We ran transition-state theory on HSE06-D3(BJ)//r²SCAN+rVV10 on the etch step (*O)SiF3 + CF4(g) → *OCF3 + SiF4(g) (CF4 breaking the last Si-O back bond; once the site has reacted with 2 HF) on amorphous SiO2 with a surface OH concentration of 4.1 × 10¹⁴ cm⁻² (Si site with initial Si-F bond lengths of 1.56, 1.57 and 1.57 Å and Si-O of 1.60 Å, cleavage of the 1.60 Å bond, 1.45 nm² surface cell) (remark: r2SCAN+rVV10 missed its lab check on barriers; one patch of a glass that a learned potential made; one site of one small amorphous model; the surface is metastable, as it has a lower form) and found that its log10 of the rate of crossing the barrier in s⁻¹ (from the gas at 1 Torr, per free site, 25 °C) is -46.9, its log10 of the rate of crossing the barrier in s⁻¹ (from the gas at 1 Torr, per free site, 250 °C) is -26.0, its log10 of the rate of crossing the barrier in s⁻¹ (from the gas at 1 Torr, per free site, 600 °C) is -14.7, its log10 of the rate constant of crossing the barrier in s⁻¹ (from the adsorbed state, 25 °C) is -38.8 and its log10 of the rate constant of crossing the barrier in s⁻¹ (from the adsorbed state, 250 °C) is -17.1.
When one HF molecule in P2O5-SiO2 glass with an atomic ratio Si:P of 8:1 (model composition Si32P4O74) (static, min.-energy site, 1 cell, d(center–nearest atom) = 2.43 Å in pristine glass, min. contact d(H···O) = 1.53 Å) is calculated with r²SCAN+rVV10 (remark: the glass is a bond-switching model), the Bader charge of the molecule is -0.04 e, the bond length in the molecule is 0.968 Å, the largest displacement of an atom of the glass is 0.10 Å and the strain energy of the glass is 0.09 eV.
When the (H(i) + Nb(Hf)) complex in monoclinic hafnium oxide (charge 0, C1 symmetry, local vibrational mode: the 3rd highest of 3) is calculated with RPBE at r²SCAN's lattice, the harmonic wavenumber is 979 cm-1.
When the (In(Si) + Au(Si)) complex in silicon-I (charge -2, atom: Au with 3 Si at 2.35 Å and 1 In at 2.71 Å, part of the defect) is calculated with r²SCAN ΔSCF (remark: such values missed their lab check, which had only other elements; the reference defect: the ground state's spin is unsure; one k-point can split like atoms by about 0.3 eV; the frozen core may make Au's shifts too large; less sure, as charge may have moved towards the hole), the core-level Au 4f binding-energy shift (relative to Au on Si's site at charge -1) is -0.63 eV and the final-state (screening) part of the Au 4f shift (relative to Au on Si's site at charge -1) is 0.15 eV.
When the reaction Hf(NMe2)4 → C8H23HfN4* + H* (by C-H scission; Hf(NMe2)4 = tetrakis(dimethylamido)hafnium) at a full inhibitor layer of (dimethylamino)trimethylsilane (bound by SiMe3(NMe2) → SiC5H14N* + ½ H2; 2.0 per nm²), less one molecule per cell, on clean (110) facet of W (A = 1.48 nm² per cell) is calculated with r²SCAN+rVV10 (remark: an unconfirmed saddle), the reacting C-H distance at the transition state is 1.37 Å, the reacting H-W distance at the transition state is 1.86 Å and the reacting C-W distance at the transition state is 2.45 Å.
When a C atom (in C10H14IrO4; bonded to 3 H and C; one of 4 alike) of the adsorbed product of the step N-H* + Ir(acac)3 → N-Ir(acac)2* + Hacac on (0001) face of beta-Si3N4 bearing 6.0 NH2 and 6.0 NH species per square nanometre (adsorbate coverage of 0.67 per nm²) is calculated with HSE06 ΔSCF on r²SCAN+rVV10 geometries (remark: its lab check passed, but had no case like this; the product may have lower forms), the core-level C 1s binding energy (from the vacuum level of the adsorbate-free surface, calibrated to one measured line) is 290.01 eV.
We ran B2GP-PLYP-D3(BJ)//ωB97X-D3(BJ) on the gas-phase dissociative electron attachment e⁻ + Hguan → CH3CHNC(N(CH3)2)NHCH(CH3)2⁻ + CH3 (parent molecule: N,N'-diisopropyl-N'',N''-dimethylguanidine) (remark: not checked against measurements) and found that its thermochemical threshold energy at 0 K is 3.13 eV.
We ran PBEsol on 4-atom Au cluster on the Rh(111) surface (energetically preferred flat adsorption geometry) and found that its shortest Au-Au distance within the cluster is 2.77 Å, its shortest distance to a surface Rh atom is 2.66 Å, its net Bader charge on the cluster is -0.45 e, its net Hirshfeld spin moment on the cluster is 0.0 μB and its adhesion energy against the free cluster frozen in this shape (positive if bound) is 7.70 eV.